Cu interstitial in hydrogenated amorphous silicon (a-Si:H, 10 at.% H), charge state +1, averaged over cells; r²SCAN (remark: not checked against measurements; a learned potential made the glass); effective migration barrier over 10 Å, measured from the lowest site: 1.14 eV
interstitial O in amorphous In-Ga-Zn oxide (In:Ga:Zn = 4:2:3), at a site where it rests at charge 0 as a peroxide ion, with O bonded to Ga at 1.96 Å, In at 2.19 Å, and O bonded to In at 2.09 Å, Zn at 2.19 Å, In at 2.64 Å, Fermi level at the conduction band minimum, against ½O2; r²SCAN (remark: a learned potential made the glass; not checked against measurements, and a related check on crystals missed; one site in one model); charged-state formation energy (q = 0): 1.09 eV
4H-SiC, O_C–Va_Si pair, 4H polytype, charge -1, spin 1/2, on the hexagonal site of C and the quasi-cubic site of Si, about C1 symmetry, nucleus: C with 3 Si at 1.83 to 1.84 Å, with the most spin; HSE; ¹³C isotropic hyperfine parameter a_iso: 121 MHz; dipolar ¹³C hyperfine coupling constant T (A∥ = a_iso + 2T): 58.7 MHz; integrated spin magnetization in the atom's Voronoi volume: 0.682 electrons; s-orbital spin population in the atom's PAW sphere: 0.028 electrons; net p-electron spin within the atom's projector augmented-wave sphere: 0.334 electrons
bare Mo(110) versus amorphous SiO2 with 4.1 OH per nm², initial uptake of MoCl5 after the inhibitor hexafluoroacetylacetone (enol) (100 Pa; a layer with a one-molecule gap in each cell wherever it stays), precursor at 10 Pa; transition-state theory on optB88-vdW//r2SCAN+rVV10 (no better than guessing on published processes) (remark: r2SCAN+rVV10 missed its lab check on sticking probabilities; first steps on ideal surfaces, not a film's selectivity; one patch of a glass that a learned potential made; the slab has a lower form; this approach missed its lab check on selectivity; uptake on Mo(110) may be too high; uptake on SiO2 may be too low); base-10 logarithm of the uptake rate on Mo(110) relative to SiO2 at 250 °C: 0.0; base-10 logarithm of the uptake rate on Mo(110) relative to SiO2 at 400 °C: 0.4; base-10 logarithm of the uptake rate on Mo(110) relative to SiO2 at 550 °C: 1.0
Si, C_Si–H_i pair, total magnetization (μB): 1 for q = 0, 0 for q = -1; HISS; offset ΔQ of the potential energy curve minima for charge states 0 and -1: 1.34 amu^½ Å; peak atomic displacement for the 0/-1 charge-state pair: 0.17 Å
gaseous GaMe2(OSiH3), name: dimethyl(siloxo)gallium; ωB97X-D3(BJ); Hirshfeld charge q(Ga): 0.60 e; Hirshfeld fragment charge per coordinated methyl group: -0.13 e; Hirshfeld charge on the siloxo ligand: -0.34 e
interstitial H at the Σ5(310)[001] STGB in CsCl-type NiAl, GB solute coverage = 3.86 atoms nm⁻²; r2SCAN + Landauer transport (remark: this method missed its lab check on pure metals' clean boundaries); impurity-induced excess boundary resistance (resistance × area): 0.111 fΩ m²; area-normalized resistance: 0.685 fΩ m²; average reflection probability R: 40.7 %; Landauer G/A: 0.5937 ×10¹⁵ S/m²
Ge, F_i defect, 1E20 defects/cc, defect charge -1, free-carrier scattering off; PBEsol (partly with r2SCAN force constants) + T-matrix and Boltzmann transport (remark: the same calculation in r2SCAN missed its lab check on dopants that give free carriers; the host's gap nearly or wholly closes in this functional); κL reduction at room temperature: 18 %; additional thermal resistivity at room temperature: 4.4 m K/kW
InGaZnO4 in the amorphous state, O atom (neighbours Ga at 1.84 Å (which has 4 O), Zn at 1.91 Å (4 O), Zn at 1.91 Å (4 O); 3.47 Å from the defect) at an O vacancy holding one H (charge -1; as H on metal; the missing O was bonded to 2 Ga and 1 Zn; nearest metals In at 2.0 Å, In at 2.1 Å, In at 2.4 Å, Ga at 2.8 Å and Ga at 3.5 Å); r²SCAN (remark: not checked against measurements; a learned potential made the glass; it may ionize in a larger cell; metals trap two of the electrons, and in HSE06 such forms are almost never as stable as charge +1; without the cell's charged background, about 0.2 eV higher per unit of positive charge; with the core hole its sign may differ); initial-state O 1s core-level binding energy shift relative to the O average in the defect-free film: -0.49 eV; O 1s binding energy shift without final-state effects, relative to the same atom in the absence of the defect: -0.95 eV
Re at the Mo(110)/Si-terminated 3C-SiC(111) coincidence interface, Γ = 1/0.84 atoms/nm², 6:5 interface supercell, twisted by 19.5°, SiC lattice strained 2.3% and 0.2%; GGA-PBEsol (remark: the same calculation in r2SCAN missed its lab check; an idealized interface, with no sites tried inside the SiC); effect of solute on work of separation, per solute atom, Rice-Wang (positive = cohesion-enhancing, negative = embrittling), Mo-side fracture surface carrying the solute: 0.08 eV
gas-phase dissociative electron attachment e⁻ + BCl2(StBu) → BCl2⁻ + StBu; r2SCAN-D4//ωB97X-D3(BJ) (remark: not checked against measurements); thermodynamic threshold energy at 0 K: 3.10 eV
nitrogen-doped polar orthorhombic HfO2 (space group Pca2_1), N on 3.12% of anion sites, compensating V_O on 1.56% of O sites, Hf32O61N2 supercell, 0% biaxial strain in the (111) film plane, monodomain, long axis in direction 1 and fluorite-referenced polarization in direction 3; r²SCAN (remark: not checked against measurements); effective piezoelectric coefficient d33,f of a clamped film along the film normal: -1.61 pm/V